Simulation summary

| compound | theory | remark | E_a from the adsorbed reactant [eV] |
|---|---|---|---|
| the reaction SiHSiH* → 2 SiH* on Ru(10-11) | r²SCAN+rVV10//rev-vdW-DF2 | the same calculation in rev-vdW-DF2 missed its lab check; an adsorbate has partly split | 0.79 |
| CHOH* dissociation to HCO* + H* at the (321) surface of molybdenum | optB88-vdW//rev-vdW-DF2 | the same calculation in rev-vdW-DF2 missed its lab check | 0.47 |